First-principles data

With LAK on r²SCAN geometries, we obtain for a Zn atom (bonded to 5 O; 3.78 Å from the defect) at an O vacancy (charge 0; the missing O was bonded to 3 In and 1 Ga; nearest metals Ga at 1.8 Å, In at 2.0 Å, In at 2.3 Å, In at 2.6 Å and Ga at 3.6 Å) in InGaZnO4 (amorphous) (remark: such values missed their lab check; a learned potential made the glass; it may ionize in a larger cell; the sign means little, as η is near 1) a zinc-67 quadrupolar coupling C_Q of -14.0 MHz.